{"compound": "F4Sn", "space_group": "I4/mmm, tetragonal", "method": "optB86b-vdW", "magnetization M [μB per atom]": 0.00}
{"compound": "RhTaTe2", "space_group": "P3m1, trigonal", "method": "r²SCAN+rVV10", "magnetization M [μB per atom]": 0.00}
{"compound": "Al2CaLiPt2", "space_group": "P-3m1, trigonal", "method": "r²SCAN+rVV10", "magnetization M [μB per atom]": 0.00}
{"compound": "LaS3Y", "space_group": "Pnma, orthorhombic", "method": "r²SCAN+rVV10", "magnetization M [μB per atom]": 0.00}
{"compound": "Ga2HgS4", "space_group": "I-4, tetragonal", "method": "HSE06+D3", "magnetization M [μB per atom]": 0.00}
{"compound": "Ga3Sc5", "space_group": "P63/mcm, hexagonal", "method": "DFT (PBE)", "magnetization M [μB per atom]": 0.00}
{"compound": "Ba3O5Sc2Se", "space_group": "P4/mmm, tetragonal", "method": "DFT (r2SCAN)", "magnetization M [μB per atom]": 0.00}
{"compound": "NbOCl3", "space_group": "C2/c", "method": "r²SCAN+rVV10", "magnetization M [μB per atom]": 0.00}